Calculated properties

r2SCAN run on MgCdZn2S4 in I-4 finished: shear modulus = 26 GPa, Young's modulus = 68 GPa
r2SCAN run on AuZn2Zr in Cmcm, No. 63 finished: shear modulus = 44 GPa, Young's modulus = 119 GPa
r2SCAN run on Ca4O5Zn in I4/m, No. 87 finished: shear modulus = 73 GPa, Young's modulus = 183 GPa
r2SCAN run on NiPd2Sn4 in C2/m finished: shear modulus = 40 GPa, Young's modulus = 105 GPa
r2SCAN run on Al3Cs2F12Li in R-3m, No. 166 finished: shear modulus = 34 GPa, Young's modulus = 86 GPa
r2SCAN run on TiWTc in Cmcm finished: shear modulus = 127 GPa, Young's modulus = 326 GPa
r2SCAN run on AlMg2Pd4Sn in R-3m, No. 166 finished: shear modulus = 51 GPa, Young's modulus = 135 GPa
r2SCAN run on iron tetraphosphide in C222_1, No. 20 finished: shear modulus = 131 GPa, Young's modulus = 303 GPa
r2SCAN run on HgGa2O4 in Fd-3m finished: shear modulus = 50 GPa, Young's modulus = 137 GPa
r2SCAN+rVV10 run on CuGeLu3Se7 in P6_3, No. 173 finished: shear modulus = 29 GPa, Young's modulus = 76 GPa
r2SCAN run on HfN4Sc3 in Pm-3m, No. 221 finished: shear modulus = 184 GPa, Young's modulus = 438 GPa
r2SCAN run on ordered TiGe1.5Si0.5 in C222_1, No. 20 finished: shear modulus = 99 GPa, Young's modulus = 237 GPa